At the r2SCAN level, LiAgAl6 in Fm-3m shows a magnetization M of 0.00 μB per atom.